Calculated properties

Within hybrid DFT (HSE06), Sb on In's site in zinc-blende InP in F-43m (charge +1, 1 unpaired electron) (remark: from a small supercell, whose images affect the defect strongly) is found to have a distance from Sb to P (the nearest P) of 2.60 Å, a stretching force constant between Sb and P (the nearest P) of 5.1 eV/Å², a distance from Sb to P (the 2nd to 4th nearest P) of 2.61 Å and a stretching force constant between Sb and P (the 2nd to 4th nearest P) of 4.3 eV/Å².